Crystal  System  Theory  Remark  Result
surface step Zn(C2H5)(acac)* → Zn(C2H5)* + acac* on the Rh(111) surface  acac: acetylacetonate  RPBE//rev-vdW-DF2  the reactant is unbound in this method, so this means little  activation energy from the adsorbed reactant 0.01 eV
InGaZnO4 in the amorphous state  O atom (neighbours Ga at 1.86 Å (which has 5 O), Ga at 1.88 Å (4 O), In at 2.31 Å (4 O), In at 2.42 Å (6 O); 3.77 Å from the defect) at an O vacancy (charge 0; the missing O was bonded to 3 In and 1 Zn; nearest metals In at 1.7 Å, Zn at 1.7 Å, In at 2.3 Å, In at 2.6 Å and Ga at 3.6 Å)  r2SCAN with a full core hole  such values missed their lab check; a learned potential made the glass  O K-edge XANES onset shift (same atom, with defect minus without) -0.06 eV; defect-induced shift of the same atom's O K-edge absorption centroid -0.13 eV
O vacancy near the amorphous Al2O3/amorphous InGaZnO4 interface  0.2 Å into the amorphous InGaZnO4 from interface 1, total charge 0, reaction: the O vacancy + H2 → 2 H on its cations  r2SCAN+rVV10  one path at one site in one model; not checked against measurements  ΔE_rxn 0.48 eV
N at the Σ13 (320)[001] symmetric tilt grain boundary in fcc Cu  1.45 solute atoms per nm²  r²SCAN  this method missed its lab check  segregation energy at the most favorable segregation site, referenced to the lowest-energy bulk Cu site (negative means segregation is favorable) -0.78 eV